- tetragonal ordered Mg$_{0.4}$Cd$_{0.6}$Te$_{0.2}$S$_{0.8}$ (I$\bar{4}$m2, no. 119): AMSET without the carriers' screening of phonons (r2SCAN's bands fitted to HSE06's, with spin-orbit coupling) μ$_e$ (AMSET, 900 K) 39 cm²/Vs, AMSET power factor at 900 K and optimal electron doping 3.9 μW/(cm K²), S (AMSET, n$_e$ = 10¹⁹ cm⁻³, T = 900 K) -240 μV/K, peak n-type ZT at 900 K with an assumed lattice thermal conductivity 0.28, μ$_e$ (AMSET, 900 K, second-best axis) 39 cm²/Vs, electron POP scattering rate at 900 K (undoped crystal) 193.5 per ps
- AlB2-type NbB2 (P6/mmm), (11-22) surface: r2SCAN workfunction 4.32 eV; vs lab value: NbB2 (P6/mmm): work function = 3.65 eV (probably effective work function, thermionic emission)